First-principles data

crystal & space group & case & theory & density of states within about 0.2 eV of the Fermi level [states/eV per atom] \\
\hline
Sr5Ga2 & C2/c & (001) surface, 8.1 Å film & optB88-vdW & 1.231 \\